{"compound": "otherwise H-terminated Si(001)-(2×1)", "system": "reaction SiH2Br2(g) → SiH2Br* + Br* (dissociative adsorption) at the two atoms of one dimer (bare Si and bare Si), simulation cell of area 2.36 nm²", "method": "transition-state theory on RPBE//r2SCAN+rVV10", "remark": "r2SCAN+rVV10 missed its lab check on barriers", "log_10 r for barrier crossing from the gas phase (r in s⁻¹ per unoccupied site, p = 1 Torr, T = 400 °C)": -0.4, "log_10 r for barrier crossing from the gas phase (r in s⁻¹ per unoccupied site, p = 1 Torr, T = 600 °C)": -0.1, "log_10 r for barrier crossing from the gas phase (r in s⁻¹ per unoccupied site, p = 1 Torr, T = 800 °C)": 0.2, "log_10 r for barrier crossing from the gas phase (r in s⁻¹ per unoccupied site, p = 1 Torr, T = 1000 °C)": 0.4}
{"compound": "amorphous InGaZnO_x (In/Ga/Zn molar ratio 4/2/3)", "system": "In atom (bonded to 6 O; 2.72 Å from the defect) at an O vacancy holding one H (charge -1; as H on metal; the missing O was bonded to 1 In, 1 Ga and 2 Zn; nearest metals In at 1.4 Å, In at 2.1 Å, In at 2.1 Å, Zn at 3.0 Å and Ga at 3.4 Å)", "method": "DFT (r2SCAN)", "remark": "not checked against measurements; a learned potential made the glass; metals trap two of the electrons, and in HSE06 such forms are almost never as stable as charge +1; without the cell's charged background, about 0.2 eV higher per unit of positive charge; with the core hole its sign may differ", "In 1s BE shift (initial state only) vs. mean In BE of the defect-free film [eV]": 0.78, "In 1s BE shift (initial state only, same atom, defective minus pristine) [eV]": 0.09}
{"compound": "Co(tmeda)Cl adsorbed on Si-terminated CoSi2(111)", "system": "tmeda: tetramethylethylenediamine", "method": "rev-vdW-DF2", "remark": "some starts fell apart, so it may be short-lived", "sum of net atomic Bader charges over the adsorbate [e]": -0.36, "work-function difference between the surface with and without the adsorbate, one adsorbate per 1.49 nm² [eV]": -1.45, "harmonic ν_max of the adsorbate [cm^-1]": 3077}
{"compound": "OH/Al-terminated RuAl(100) with an O precoverage of 20.5 nm⁻²", "system": "A = 1.07 nm²", "method": "rev-vdW-DF2", "remark": "the surface itself rearranges; the layer rearranges into a higher form than its reference, and a lower one may exist; an adsorbed state may be short-lived; the layer has a lower arrangement that the search missed; may include a further rebuilding of the surface", "nearest-neighbour O_ads–Al_surf distance [Å]": 1.78, "r(O–H) within the adsorbate [Å]": 1.07}